Computed values

Within DFT-PBEsol, Cr2Pd2C (No. 166) is found to have an elastic stiffness coefficient c33 of 430.6 GPa, an elastic stiffness coefficient c44 of 89.51 GPa, a Hill-averaged Poisson ratio of 0.299, a longitudinal sound velocity v_l (polycrystalline) of 6.275 km s⁻¹, a polycrystalline shear wave velocity of 3.361 km s⁻¹ and a Debye temperature from elastic constants of 495.1 K.